Computed values

## LiZn2F5 (Cmcm)
HSE06 results
calculated E_gap: 6.59 eV

## Ba(AsF6)(BF4) (Pnma)
HSE06 results
calculated E_gap: 8.15 eV

## Ba2CaSn2Sb4 (C2/m)
r2SCAN+rVV10 results
calculated E_gap: 0.00 eV

## quadruple perovskite CeCu3Fe4O12 (Im-3)
HSE06 results
calculated E_gap: 0.00 eV

## Fe4Sb12Te (Im-3)
r2SCAN results
calculated E_gap: 0.00 eV

## SrTe3S6 (Cmc21)
HSE06 results
calculated E_gap: 1.12 eV

## Ca2Pt4GeSb3 (P-4m2)
r2SCAN results
calculated E_gap: 0.00 eV

## Sb2XeF12 (P21)
HSE06 results
calculated E_gap: 4.66 eV

## PbAcO2F (P21/m)
r2SCAN results
calculated E_gap: 2.99 eV

## Sc6In3Ga (P21/m)
r2SCAN results
calculated E_gap: 0.00 eV

## Cs2U3OsO12 (R-3m)
HSE06 results
calculated E_gap: 1.73 eV

## SrNiSn2Ge (I4mm)
HSE06 results
calculated E_gap: 0.00 eV

## Sr4InAl3 (Pmm2)
r2SCAN results
calculated E_gap: 0.00 eV

## Ba2Zn3Al2 (C2/m)
r2SCAN results
calculated E_gap: 0.00 eV

## AgBO2 (C2/m)
r2SCAN results
calculated E_gap: 2.04 eV

## Cs5BaI8 (I-4)
r2SCAN+rVV10 results
calculated E_gap: 0.00 eV

## Na2Mn2SiSe6 (C2/m)
HSE06 results
calculated E_gap: 0.00 eV

## FrNb(PO4)2 (C2/m)
HSE06 results
calculated E_gap: 4.22 eV

## Nb2Co2Au (P4/mbm)
r2SCAN results
calculated E_gap: 0.00 eV

## MnPtSbO6 (Pc)
r2SCAN+U results
calculated E_gap: 0.50 eV

## Rb3Li2NpCl9 (P-3m1)
r2SCAN+rVV10 results
calculated E_gap: 1.72 eV

## LaSe2F (Imma)
HSE06 results
calculated E_gap: 0.00 eV

## YAu9Zn3 (C2/m)
HSE06 results
calculated E_gap: 0.00 eV

## Ag2BeGeS4 (I-4)
GW (G0W0@r2SCAN) results
calculated E_gap: 2.80 eV